First-principles data

- Cr4Cu8Ge7O24 (P-3m1, No. 164): r2SCAN+U net magnetic moment μ 0.00 μB per atom
- TaFeAl2 (Cm): DFT-r2SCAN net magnetic moment μ 0.00 μB per atom
- CrNb5O4 (P4/mmm, No. 123): DFT-r2SCAN net magnetic moment μ 0.00 μB per atom
- Ti4Cu8Al3Sb (Pm-3m): DFT-r2SCAN net magnetic moment μ 0.00 μB per atom
- Mn3Ni2Be20Al5 (C2): DFT-r2SCAN (remark: the magnetic order is undecided) net magnetic moment μ 0.10 μB per atom
- YMn2Si2C (P4/mmm): DFT-r2SCAN net magnetic moment μ 0.00 μB per atom
- O11Sb2Zr4 (C2/c, No. 15): DFT-r2SCAN net magnetic moment μ 0.00 μB per atom
- AlMgS5ScZn (Pm, No. 6): optB86b-vdW net magnetic moment μ 0.00 μB per atom
- AsCMn3 (P-4m2, No. 115): DFT-r2SCAN net magnetic moment μ 0.00 μB per atom
- NiO3Tc (R3c, No. 161): r2SCAN+U net magnetic moment μ 0.00 μB per atom
- lithium arsenide (P63/mmc, No. 194): SCAN net magnetic moment μ 0.00 μB per atom
- CaNdNi6 (R3m, No. 160): DFT-r2SCAN (remark: 4f moments left out; the magnetic order is undecided) net magnetic moment μ 0.19 μB per atom